Q: What does r2SCAN give for RbK4CuO2Te [P4/mmm]?
A: The lowest optical phonon at the zone centre (negative if imaginary) is 64.28 cm⁻¹, the mean electronic relative permittivity is 3.215 and the long-wavelength refractive index (mean over directions) is 1.793.

Q: What does PBEsol give for NbVN2 [P3m1]?
A: The volume is 12 Å³/atom.

Q: What does PET-MAD-S 1.6+D3(BJ) (machine-learned potential) give for K2S2O5 [P21/m] (-2.25% biaxial strain in the (001) plane, other dimensions held)?
A: The lowest optical phonon at the zone centre (negative if imaginary) is 53.34 cm⁻¹.

Q: What does LDA give for InAl3Sb4 [P-43m] (pressurized to 2 GPa)?
A: The volume is 29 Å³/atom.